formula  space group  case  functional  remark  result
AgCuSb  P4/nmm  (100)-oriented surface, slab thickness = 12.5 Å  r²SCAN+SOC  -  work function 4.71 eV
Nb4Sn3  I4/mmm  gallium on the tin site (14-fold site), 1/15 substitution  DFT-r2SCAN  doubtful  substitutional energy -0.21 eV
HfZr4In  P2/m  -  HISS  -  calculated energy band gap 0.00 eV
Ti2Ta  P21/m  hafnium on the titanium site (site 1 of 8), 1/32 substitution  SG4  doubtful: it includes the strain energy of another functional's geometry  substitutional energy 0.13 eV
LaScNi10  Pmmm  -  DFT-HSE06  -  D(E) averaged from about 0.4 eV below to about 0.4 eV above E_F 0.312 states/eV per atom; spin polarization near the Fermi level -17.27 %; maximum local spin moment 0.882 Bohr magnetons
Sc2AgGa2  C2/m  (010) surface, 8.5 Å film  rMS-RPBEl  -  D(E) averaged from about 0.2 eV below to about 0.2 eV above E_F 0.810 states/eV per atom
Zr2InAl  I-4m2  -  PET-OMat-S (machine-learned potential)  -  average volume per atom 21.2 Å3/atom
Au4GeSb3  Pm-3m  -  v2-sregTM  -  D(E) averaged from about 0.4 eV below to about 0.4 eV above E_F 0.446 states/eV per atom